First-principles data

GGA-PBEsol run on Mn-for-Al substitution at the coincidence-site-lattice interface of θ-CuAl2(001) (Al-terminated) and TiN(001), one solute atom per 0.72 nm², matched at 1:4 surface cells, rotated by 0°, TiN strained by 0.3% and 0.3% (remark: not checked against measurements; an idealized interface, with no sites tried inside the TiN) finished: segregation energy at the most stable site, relative to a substitutional site in bulk CuAl2 (negative = favorable segregation) = -0.33 eV
rev-vdW-DF2 run on Ru substituting for Al at the coincidence interface of Al-terminated θ-CuAl2(001) with two sheets of graphene, one solute atom per 1.08 nm², matched at 3:20 surface cells, rotated by 15°, graphene strained by 3.5% and -0.4% (remark: not checked against measurements; an idealized interface, with no sites tried inside the graphene) finished: segregation energy at the most stable site, relative to a substitutional site in bulk CuAl2 (negative = favorable segregation) = -0.24 eV